NdTe(100)/rhombohedral MoS2(0001) interface
functional: r²SCAN+rVV10 with HSE06 band edges
remark: this method failed a lab check: a barrier's change between two metals on one substrate; 4f levels left out
electron barrier: 0.429 eV
hole barrier: 0.982 eV

Ir on GaSb(110)
functional: r²SCAN with HSE06 band edges
remark: this method failed a lab check: a barrier's change between two contacts on one III–V crystal; this method failed a lab check: a barrier's change between two nitrides or other such compounds on Si or Ge
electron barrier: 0.274 eV
hole barrier: 0.264 eV

Pnma Co2Si(101) on Ia-3 Dy2O3(110)
functional: r²SCAN+rVV10 with HSE06 band edges
remark: this method failed a lab check: a barrier's change between two metals on one substrate; 4f levels left out
electron barrier: 1.93 eV
hole barrier: 3.56 eV

MgAg(111)/KSmS2(0001) interface
functional: r²SCAN+rVV10 with HSE06 band edges
remark: this method failed a lab check: a barrier's change between two metals on one substrate; 4f levels left out
electron barrier: 2.78 eV
hole barrier: 0.308 eV

Ta2B(101)/CuGaSe2(110) interface
functional: r²SCAN+rVV10 with HSE06 band edges
remark: this method failed a lab check: a barrier's change between two metals on one substrate
electron barrier: 0.363 eV
hole barrier: 1.00 eV

ZrGe2(010)/InGaSb2(100) [zincblende (110)] interface
functional: r²SCAN+rVV10 with HSE06 band edges
remark: this method failed a lab check: a barrier's change between two metals on one substrate
electron barrier: 0.0102 eV
hole barrier: 0.102 eV

PdSi on Si(111)
functional: r²SCAN with HSE06 band edges
electron barrier: 0.601 eV
hole barrier: 0.518 eV

interface between TaN and Ge(001)
functional: r²SCAN with HSE06 band edges
remark: this method failed a lab check: a barrier's change between two nitrides or other such compounds on Si or Ge
electron barrier: 0.621 eV
hole barrier: 0.0317 eV
measured: TaN on Ge: Schottky barrier for electrons 0.22 eV (n-type, sputtered nitride with 54.2% N)